At the PBEsol level, the band of the O-C stretch of CH3 bonded to O (mixed with the bend of CH bonded to two C and Hf; 2 modes per cell) at the reacting site after the step O-H* + Hf(MeCp)2Me(OMe) → O-Hf(MeCp)2(OMe)* + CH4 on (101) surface of α-cristobalite SiO₂ with 4.9 Q³ silanols/nm² (1.6 nm² cell) (remark: not checked against measurements; another conformer than in r2SCAN+rVV10; the product may have lower forms) shows an out-of-plane IR intensity per cell of 28 km/mol.